Computed values

Formula; System; Theory; Remark; Closest approach of the molecule's C to any surface Al atom [Å]; Largest Ru-C bond stretch on adsorption [%]; Adsorbate net charge from Bader analysis [e]
amorphous Al2O3 with a surface F density of 7.2 nm⁻²; (1-ethyl-1,4-cyclohexadiene)(ethylbenzene)ruthenium adsorbed, 1.11 nm² cell; r²SCAN+rVV10; "one patch of a glass that a learned potential made; the slab has a lower form"; 2.07; 5; 0.10